DFT results

Ti on Ga's site with added H near the interface of amorphous Al2O3 on β-Ga2O3(-201), 2.3 Å into the β-Ga2O3 from interface 1 / HISS (remark: one site in one model; one charge is only metastable; its depth differs with its charge; not checked against measurements) / (+1/0) charge transition level above the VBM of β-Ga2O3 6.05 eV